Calculated properties

r2SCAN+rVV10 run on Ba3Ga3SiH (space group Imm2) finished: largest site-resolved magnetic moment = 0.05 Bohr magnetons, Js = 0.01 T, magnitude of the spin polarization at the Fermi level = 8 %
DFT-r2SCAN run on Al2CO (space group Pna21) finished: total magnetic moment per atom = 0.00 μ_B/atom
DFT-PBE run on hydrogen in copper with 2 ppm of calcium at 130°C finished: migration barrier = 0.355 eV, Eb of the trap = 0.180 eV
the study of doping limits (r2SCAN+rVV10, against HSE06's band edges) run on rhombohedral TlLuS₂ (space group R3m, rhombohedral) finished: lowest Fermi level attainable by p-type doping, referenced to the VBM = -1.10 eV, n-type pinning energy below the CBM = 0.37 eV